crystal, symmetry, system, functional, remark, result
tetragonal (P42/nmc) HfO2 with Er on 6.25% of the cation sites and compensating vacancies on 1.56% of the O sites, -, "clamped to the polar phase's (001) plane at -2% biaxial strain, in its own lowest orientation, one quasi-random Hf30Er2O63 cell", r²SCAN+rVV10, -, "average dynamical charge of Er, Born (transverse) 3.97 e; average dynamical charge of Hf, Born (transverse) 5.27 e; average dynamical charge of O, Born (transverse) -2.63 e"
"germanium-doped ZrO₂, monoclinic P21/c polymorph, 18.8% cation-site doping", -, "relaxed lattice parameters and positions (zero stress), one Zr₂₆Ge₆O₆₄ SQS, no configurational averaging", PBEsol, not checked against measurements; the monoclinic phase is strongly distorted, orientationally averaged ε_∞ 5.20
gas-phase reaction CoCp(CO)2 + C6H5OH → Co(OC6H5)(CO)2 + CpH, -, "second reactant: a molecular model of a phenolic hydroxyl; surface modeled: an oxidised carbon mask, or a resist", ωB97M-V//ωB97X-D3(BJ), "not checked against measurements; part of the path wasn't followed, so the barrier may be higher", "enthalpy of activation at 298 K (singlet pathway, from separated reactants) 138.9 kJ/mol"
Cl-terminated m-HfO₂(1̄11) (9.2 Cl nm⁻²), -, "reaction Hf(NMe2)2* + Cl* + HNMe2(g) → Hf(NMe2)3* + HCl(g) at a top Hf atom (originally bonded to 4 O and 3 Cl), surface area of 1.31 nm² per cell", r²SCAN+rVV10, not checked against measurements; includes the strain of a crowded layer; may include a rearrangement of the surface, reaction energy of the ligand's uptake 1.40 eV
low-density a-InGaZnO₄ (ρ = 5.24 g/cm³), -, "O atom (bonded to 1 In and 2 Ga; to 1 In, 1 Ga and 1 Zn without the defect; 2.55 Å from the defect) at an O vacancy holding one H (charge -1; as H on metal; the missing O was bonded to 1 In, 1 Ga and 1 Zn; nearest metals Zn at 1.5 Å, Ga at 1.9 Å, In at 2.2 Å, Zn at 2.7 Å and In at 3.1 Å)", HSE06 on r²SCAN geometries, "such values missed their lab check; a learned potential made the glass; metals trap two of the electrons, and in HSE06 such forms are almost never as stable as charge +1", C_Q(¹⁷O) 5.48 MHz
β-Si3N4, P63/m, "Zr on Si's site, net spin 0 μB at charge 0 and 1 μB at charge -1", DD-r²SCAN, such values missed their lab check, "vertical transition energy for radiative electron capture, initial charge state 0 1.09 eV; E_abs for electron photoemission to the conduction band from q = -1 (vertical) 2.88 eV; vertical emission energy for radiative capture of a hole by the defect in charge state -1 4.08 eV; vertical hole photoionization energy of the defect in charge state 0 5.86 eV"
bare Mo(110), -, "reaction butanal → C4H7O* + H* (by C-H scission), 1.12 nm² cell, gas at 10 Pa", transition-state theory on optB88-vdW//r²SCAN+rVV10, r2SCAN+rVV10 missed its lab check on sticking probabilities; assumes that the H is carried off, "common logarithm of the net per-site reaction rate in s⁻¹ at 150 °C, competition from other reactions ignored 4.5; common logarithm of the net per-site reaction rate in s⁻¹ at 250 °C, competition from other reactions ignored 4.4; common logarithm of the net per-site reaction rate in s⁻¹ at 350 °C, competition from other reactions ignored 4.4; common logarithm of the net per-site reaction rate in s⁻¹ at 450 °C, competition from other reactions ignored 4.4"
amorphous Ta2O5 with 4.7 OH per nm², -, "reaction O-H* + Si(nPr)(OMe)3 → O-Si(nPr)(OMe)2* + MeOH (Si(nPr)(OMe)3 = trimethoxy(propyl)silane), 1.27 nm² cell", r²SCAN+rVV10, one patch of a glass that a learned potential made; other bonds change too; the slab has a lower form, length of the new Si-O bond in the product 1.62 Å
a-InGaZnO (In:Ga:Zn = 10:1:1), -, "O atom (bonded to 3 In; 3.52 Å from the defect) at an O vacancy (charge 0; the missing O was bonded to 3 In; nearest metals In at 1.9 Å, In at 2.0 Å, In at 2.3 Å, In at 3.5 Å and In at 3.8 Å)", LAK on r²SCAN geometries, such values missed their lab check; a learned potential made the glass; it may ionize in a larger cell, C_Q(¹⁷O) 4.73 MHz
pristine Ru(0001), -, "C atom (in C2H6N; bonded to 3 H and N; C-N 1.44 Å) of the adsorbed product of the step Ta(NMe2)5 → Ta(NMe2)4* + NMe2*, adsorption density 0.99 nm⁻²", PBEsol ΔSCF on r²SCAN+rVV10 geometries, not checked against measurements; the product may have lower forms, C 1s core-level shift with respect to C bound to 3 H and N in gaseous PDMAT after adding the adsorbate-free surface's work function -0.03 eV
amorphous ZrO2 on amorphous Al2O3, -, Al atom (bonded to 4 O at 1.71 to 1.85 Å; 2.7 Å from the defect's centre; 4.4 Å into the amorphous Al2O3 from the interface) at an O vacancy (charge +2; 5.2 Å into the amorphous Al2O3 from the interface) in a stack, PBEsol ΔSCF on HSE06 geometries, atoms' shifts narrowly missed their lab check; one small model of the interface; includes a wider rearrangement of the stack; the frozen core made Al's shifts 12% off in test molecules, defect-induced shift in the Al 2p binding energy of the same atom 1.27 eV; Al 2p initial-state shift referenced to the same atom without the defect 1.31 eV; contribution of final-state screening to the aluminum 2p XPS shift compared with the same atom without the defect -0.04 eV
zinc-blende CdS, F-43m, Co on Cd's site, r²SCAN with HSE06 band edges, such peaks were too low in GaN; this method missed its lab check on levels, photoluminescence peak energy for radiative recombination of a conduction-band electron with the defect in charge state +1 1.60 eV
the reaction Ti(N(CH3)2)4* → Ti(CH3NCH2)(N(CH3)2)3* + H* on Al-terminated γ-TiAl(110), -, -, r²SCAN+rVV10//rev-vdW-DF2, the same calculation in rev-vdW-DF2 missed its lab check; DFT didn't follow the whole path; the slab's lower magnetic state isn't used, "E_a from the adsorbed reactant 1.25 eV; E_a,app (from the gas-phase reactant) -0.51 eV"
amorphous SiO2 with 4.1 OH per nm², -, "reaction O-H* + O-AlCl2* → (O)2AlCl* + HCl (later ligand exchange; following O-H* + AlCl3 → O-AlCl2* + HCl; the grafted Al is bonded to one O and one OH of the surface), 1.45 nm² cell", HSE06-D3(BJ)//r²SCAN+rVV10, r2SCAN+rVV10 missed its lab check on barriers; one patch of a glass that a learned potential made; other bonds change too, "E_b,rev referenced to the adsorbed products 0.38 eV; overall energy barrier including desorption (largest rise from any state to a later one) 1.88 eV"
substitutional defect P_S in an unsupported 1T-SnS₂ sheet one monolayer thick, -, -, dielectric-dependent range-separated hybrid r²SCAN, -, highest stable charge state 1 e; lowest stable charge state -1 e
ceria (CeO₂), -, Si_{Ce}, HSE06, r2SCAN misplaces the host's 4f levels; the host's gap may be too narrow, (4+/3+) defect level above the top of the valence band 0.88 eV; (4+/3+) defect level below the bottom of the conduction band 2.75 eV; (3+/0) defect level above the top of the valence band 1.45 eV; (3+/0) defect level below the bottom of the conduction band 2.18 eV
gaseous NbCl3⁻, -, "quartet, anion of: niobium trichloride", ωB97X-D3(BJ), -, distance from central Nb to ligand Cl 2.392 Å; Cl–Nb–Cl angle 120 deg
(2×2)-O_fcc/Ir(111) at θ_O = 0.25, -, "O atom (bonded to Mo, and to Ir of the surface) of intact adsorbed MoO2Cl2, adsorption density 0.98 nm⁻²", PBEsol ΔSCF on r²SCAN+rVV10 geometries, not checked against measurements; a bond of the surface opens, O 1s binding energy plus the adsorbate-free surface's work function minus the 1s binding energy of O bonded to Mo in gaseous MoO₂Cl₂ -2.71 eV
gaseous TaF4(NHMe), -, name: tetrafluoro(methylamido)tantalum, PBE0-D3(BJ)//ωB97X-D3(BJ), not checked against measurements, VIE 10.26 eV; adiabatic IP 9.18 eV; vertical EA 0.39 eV; adiabatic electron affinity 0.69 eV; VDE (anion) 1.40 eV
isolated neutral B–Hg atom pair, -, "lowest-lying state found, measured from the free-atom dissociation limit", scalar-relativistic PBE0, not checked against measurements, E_int at R = 1.8 Å 0.738 eV; E_int at R = 2 Å -0.109 eV; E_int at R = 2.2 Å -0.369 eV
the reaction AlClI3* → AlClI2* + I* on Al-terminated Al3Ta(110), -, -, harmonic transition-state theory on rev-vdW-DF2, this method missed its lab check on barriers, log10 of the reverse reaction rate per site in s⁻¹ at unit coverages and 300 °C 5.8
a-InGaZnO (In:Ga:Zn = 1:1:4), -, "O atom (bonded to 2 In and 2 Zn; 2.95 Å from the defect) at an O vacancy (charge +2; the missing O was bonded to 1 In and 3 Zn; nearest metals Zn at 2.0 Å, Zn at 2.3 Å, In at 2.4 Å, Zn at 2.6 Å and Zn at 3.3 Å)", r²SCAN, "not checked against measurements; a learned potential made the glass; without the cell's charged background, about 0.2 eV higher per unit of positive charge; with the core hole its sign may differ", "initial-state contribution to the O 1s binding energy shift from the average over O atoms in the defect-free film 0.16 eV; O 1s binding energy shift without final-state effects, relative to the same atom in the absence of the defect 0.37 eV"
C₂H₄ adsorbed on the Co/Si termination of CoSi₂(110), -, -, RPBE//rev-vdW-DF2, the same calculation in rev-vdW-DF2 missed its lab check on binding energies, harmonic Gibbs free energy of adsorption at 10 Pa and 200 °C 0.42 eV; harmonic Gibbs free energy of adsorption at 10 Pa and 300 °C 0.68 eV; harmonic Gibbs free energy of adsorption at 10 Pa and 400 °C 0.93 eV
isolated neutral Cr–Re atom pair, -, "lowest-lying state found, measured from the free-atom dissociation limit", scalar-relativistic LDA, "not checked against measurements; lacks spin-orbit coupling, which matters here", E_int at R = 1 Å 120.2 eV; E_int at R = 1.1 Å 67.90 eV; E_int at R = 1.2 Å 36.79 eV; E_int at R = 1.3 Å 18.18 eV; E_int at R = 1.4 Å 7.369 eV; E_int at R = 1.5 Å 1.330 eV
clean NiSi(010) slab (Miller indices referred to the Pnma cell with b shortest), -, "Cl atom (bonded to Si of the surface; one of 2 alike) of reacted TaCl5 (split into Cl3Ta (on Ni and Si) and 2 × Cl (on Si)), adsorption density 0.89 nm⁻²", r²SCAN on r²SCAN+rVV10 geometries, "the thin slab distorts; the surface is metastable, as it has a lower form; other products may be lower", "Q_Bader of Cl (ground state) -0.76 e; net Bader charge of the core-ionized chlorine atom, core-hole charge included -0.08 e; adsorbate Bader electron gain in the core-hole state (overstates charge transfer) 0.46"
a shorted capacitor of polar (Pca21) ZrO2 (001) between Al(111) electrodes, -, "8 cation planes thick, fcc Al strained to fit the film, abrupt single-domain model, polarization counted from cubic fluorite, planes counted from the interface that the polarization points away from", r²SCAN+rVV10, not checked against measurements; the electrode is strained by up to 6.5%, local cation–anion polar displacement normal to the interface at cation plane 2 0.30 Å; local cation–anion polar displacement normal to the interface at cation plane 3 0.31 Å; local cation–anion polar displacement normal to the interface at cation plane 4 0.31 Å; local cation–anion polar displacement normal to the interface at cation plane 5 0.31 Å; local cation–anion polar displacement normal to the interface at cation plane 6 0.31 Å; local cation–anion polar displacement normal to the interface at cation plane 7 0.31 Å
a-InGaZnO (In:Ga:Zn = 1:1:2), -, "O atom (bonded to 1 In and 3 Zn; 3.41 Å from the defect) at an O vacancy holding two H (charge +2; as one H on metal and a hydroxyl; the missing O was bonded to 1 In, 1 Ga and 2 Zn; nearest metals In at 2.0 Å, Zn at 2.2 Å, Zn at 2.4 Å, Ga at 2.6 Å and Zn at 3.5 Å)", HSE06 on r²SCAN geometries, such values missed their lab check; a learned potential made the glass; includes a lasting rearrangement of the glass, C_Q(¹⁷O) -3.28 MHz
"MoO₂Cl₂ adsorbate on the (010) face of fluorinated β-Ga₂O₃, 2.9 terminal F/nm² and 8.7 bridging F/nm²", -, "molecular adsorbate, areal density 0.73 nm⁻²", r²SCAN+rVV10, "the surface is metastable, as it has a lower form", adsorbate net charge from Bader analysis 0.10 e; ΔE_vac on adsorption -0.43 eV
zinc-blende Ge₀.₅Si₀.₅, -, "Ta_{Si}, ordered supercell, defect charge +1, Ta displaced from the lattice site, akin to a vacancy–interstitial complex, excluding scattering by free carriers", PBEsol (partly with r²SCAN force constants) + T-matrix and Boltzmann transport, "the same calculation in r2SCAN missed its lab check on dopants that give free carriers; from a small supercell, whose images affect the defect strongly; the real, disordered material conducts heat much less well; the force constants are rough", "300 K lattice thermal conductivity at a defect density of 1E17 cm-3 107 W/mK; lattice component of the thermal conductivity at 300 K with 1 × 10¹⁸ defects per cm³ 96.9 W/mK; k_L (300 K, defect conc. 1e19 cm⁻³) 61.2 W/mK; phonon thermal conductivity at 300 K and a defect density of 1 × 10²⁰ cm⁻³ 24.5 W/mK"
180° ferroelectric domain wall parallel to (100) in the polar orthorhombic (Pca2_1) phase of ZrO₂, -, "with the tetragonal pattern reversed and the polar layers in register, strained across the polar axis by 0% along a and +1.5% along b", HSE06 on r²SCAN+rVV10 geometries, not checked against measurements, "calculated bandgap (of a single domain, on the supercell's k-mesh) 5.53 eV; calculated bandgap (with the walls, on the supercell's k-mesh) 5.25 eV; VBM energy measured from the VBM of a single domain 0.18 eV; ΔE_CBM (vs. single domain) -0.11 eV"
the gas-phase reaction Rh(C5Me5)(chd) + NH3 → Rh(NH2)(chd) + C5Me5H, -, "chd: 1,3-cyclohexadiene", transition-state theory on ωB97M-V//PBE0-D3(BJ), not checked against measurements; the saddle lies below the separated products; the barrier from the reactants' complex may be much higher, log10 of the pseudo-first-order rate constant in s⁻¹ at 100 Pa of co-reactant and 200 °C -19.4; log10 of the pseudo-first-order rate constant in s⁻¹ at 100 Pa of co-reactant and 300 °C -15.7; log10 of the pseudo-first-order rate constant in s⁻¹ at 100 Pa of co-reactant and 400 °C -13.1
an isolated pair of neutral As and Rb atoms, -, "lowest electronic state found, relative to the separate atoms", scalar-relativistic MP2, not checked against measurements, E_int at R = 0.9 Å 234.3 eV; E_int at R = 1 Å 155.0 eV; E_int at R = 1.1 Å 104.2 eV; E_int at R = 1.2 Å 70.32 eV; E_int at R = 1.3 Å 47.50 eV; E_int at R = 1.4 Å 32.13 eV